{"formula": "Zr30In5CBi18", "sg": "P-31m", "case": "(10-10) surface", "xc": "DFT-PBEsol", "surface energy γ [J/m2]": 1.1}
{"formula": "BaNbO3", "sg": "Cmcm", "xc": "r²SCAN+rVV10", "K_0 [GPa]": 176}
{"formula": "Co2 Mn1 Sn3", "sg": "Cmmm", "xc": "DFT-r2SCAN", "shear modulus [GPa]": 59, "modulus of elasticity in tension [GPa]": 147}
{"formula": "Fe6Co5Si", "sg": "Imm2", "xc": "DFT-r2SCAN", "net magnetic moment μ [μ_B/atom]": 2.1}
{"formula": "Pb7SnTe8", "sg": "Fm-3m", "xc": "r²SCAN+rVV10", "shear modulus [GPa]": 28, "modulus of elasticity in tension [GPa]": 70}
{"formula": "Ga2Al2Ge3SiSe4", "sg": "R3m", "case": "(0001) surface, against: TiO2", "xc": "band alignment (HSE06, as a correction to r²SCAN+rVV10)", "ΔE_c vs rutile TiO₂ (HSE06, most stable face) [eV]": 1.07, "HSE06 valence band offset E_v(rutile TiO₂) − E_v(material) [eV]": -3.11, "min(CBO, VBO) with respect to rutile TiO₂ (HSE06) [eV]": -3.11}
{"formula": "Fe1 Mg2 N6 Ti3", "sg": "Pmma", "xc": "DFT-r2SCAN", "maximum local magnetic moment [μB]": 3.27, "magnetization [T]": 0.00, "magnitude of the spin polarization at the Fermi level [%]": 0.00, "energy advantage of parallel spin alignment over the best alternative arrangement [meV per magnetic atom]": -57.4}
{"formula": "Ca1 Ga1 S4 Y4(001) surface", "sg": "I4/m", "xc": "DFT-r2SCAN", "remark": "on (001), with the saddle 0.09 eV below the gas", "NH₃ dissociation barrier starting from the gas-phase molecule at the r2SCAN level [eV]": 0.00}
{"formula": "Hf9N8Te8", "sg": "Pmm2", "xc": "DFT-r2SCAN", "calculated band-gap energy [eV]": 0.0}
{"formula": "Ga1 Li2 O8 Rh1 Ti2(110) surface", "sg": "Cmc2₁", "xc": "DFT-r2SCAN", "adsorption energy for NH₃ bound to a cationic metal or metalloid centre [eV]": -1.34}
{"formula": "CaTi2N3", "sg": "P-3m1", "xc": "the RPA on formation and cohesion (on r²SCAN's orbitals)", "remark": "from hcp Ti", "RPA formation energy [eV/atom]": -1.54}
{"formula": "Hf3 N1(202̄1) surface", "sg": "P6₃22", "xc": "DFT-r2SCAN", "surface energy γ [J/m2]": 2.4}
{"formula": "As3 Co2 Ge1(001) surface", "sg": "P2₁", "xc": "DFT-r2SCAN", "surface energy γ [J/m2]": 1.2}
{"formula": "calcium metagermanate perovskite", "sg": "Pnma", "expt.": "shear modulus 109 GPa (perovskite, isotropic aggregate)", "xc": "DFT-r2SCAN", "shear modulus [GPa]": 116, "modulus of elasticity in tension [GPa]": 292}
{"formula": "Nb1 O5 Sb1", "sg": "Cc", "xc": "DFT-r2SCAN", "calculated minimum direct band gap [eV]": 3.02}
{"formula": "Ca15 O16 Pb1", "sg": "Im3̄m", "xc": "DFT-HSE06", "net magnetic moment μ [μ_B/atom]": 0.0}
{"formula": "Al1 Li1 Mg1 S3", "sg": "Cc", "xc": "DFT-r2SCAN", "formation energy per atom [eV/atom]": -1.5}
{"formula": "palmierite-type Ba₃Nb₂O₈", "xc": "DFT-r2SCAN", "remark": "without LO-TO splitting", "highest-frequency Γ mode without LO–TO splitting [cm^-1]": 856}
{"formula": "Hf2Zr4AgHg", "sg": "Pmmm", "case": "(021) surface", "xc": "r²SCAN+rVV10", "surface energy γ [J/m2]": 2.1}
{"formula": "K12 S30 Ti11 W1", "sg": "P1", "xc": "r²SCANh", "volume per atom [Å³ per atom]": 24}
{"formula": "Dy₂Hf₂O₇ pyrochlore", "xc": "DD-RSH-CAM", "remark": "4f levels left out", "calculated band-gap energy [eV]": 5.9}
{"formula": "η-manganese(II) nitride", "xc": "DFT-r2SCAN", "D_calc [g/cc]": 6.05, "formation energy ΔE_cp relative to the most competing phases [meV/atom]": -57, "cohesive energy E_c [eV/atom]": 4.44, "DOS at E_F [per eV per atom]": 0.28}
{"formula": "Cl4 Cu1 Re1", "sg": "P6₃/mmc", "xc": "DFT-HSE06", "calculated minimum direct band gap [eV]": 1.21, "calculated fundamental gap including spin–orbit effects [eV]": 1.03}
{"formula": "S6 Si1 Te24 Zn29", "sg": "P1", "xc": "HSEsol", "net magnetic moment μ [μ_B/atom]": 0.0}